Computed values

With optB86b-vdW+U, we obtain for AlAg₂YGd₂ (I4mm) a net spin moment of 2.44 Bohr magnetons per atom.
Calculations on TiMn2O6 (P-31m) with PBEsol+SOC (remark: not the ground state) yield a net spin moment of 0.67 Bohr magnetons per atom.
With r2SCAN+rVV10, we obtain for MnS2 (R-3m) (+1.2% biaxial strain in the (0001) plane) a net spin moment of 1.00 Bohr magnetons per atom.
Calculations on SnMnMg (P4/nmm) with PBEsol+SOC yield a net spin moment of 1.13 Bohr magnetons per atom.
Calculations on Ga₂NiCo (P4/mmm) with DFT-r2SCAN yield a net spin moment of 0.29 Bohr magnetons per atom.
With WC, we obtain for PtReHfSe₆ (P3m1) a net spin moment of 0.10 Bohr magnetons per atom.
With LDA+SOC, we obtain for TiAs (titanium arsenide) (P-6m2) a net spin moment of 0.28 Bohr magnetons per atom.
With HSE03, we obtain for Fe₂CuAgO₄ (P-6m2) (remark: doubtful: the run may have ended in a false, metastable or unconverged electronic or spin state) a net spin moment of 0.25 Bohr magnetons per atom.
Calculations on CrCo2 (C2/m) (on the lattice of CrRh2) with DFT-r2SCAN yield a net spin moment of 1.14 Bohr magnetons per atom.
With HSE12s, we obtain for ScRhFeCd (I-4m2) (remark: doubtful: it relaxed to a cell whose proportions differ from the given one's by over 8%) a net spin moment of 0.67 Bohr magnetons per atom.
Calculations on MnO (P63mc) with TASK (remark: not the ground state) yield a net spin moment of 2.50 Bohr magnetons per atom.
Calculations on PdCo8 (I4/mmm) with HSEsol (remark: doubtful: the cells may be in different spin or electronic states, so their differences needn't come from the stated change) yield a net spin moment of 1.76 Bohr magnetons per atom.